{"formula": "monoclinic Ga₂Si₂O₇", "sg": "C2/m", "xc": "HSE06", "theoretical minimum direct band gap [eV]": 5.692, "hole effective mass mh* harmonically averaged over directions [m0]": 1.510}
{"formula": "Xe", "sg": "Im-3m", "experiment": "Xe (solid, Fm-3m): band gap 9.33 eV", "xc": "HISS+SOC", "theoretical minimum direct band gap [eV]": 7.382}
{"formula": "monoclinic ordered Zn₀.₅Hg₀.₅Te", "sg": "P2₁/m", "xc": "B3LYP", "theoretical minimum direct band gap [eV]": 1.571}
{"formula": "rhombohedral MgY₂Te₄", "sg": "R3̄m", "xc": "DD-r²SCANH", "theoretical minimum direct band gap [eV]": 2.813}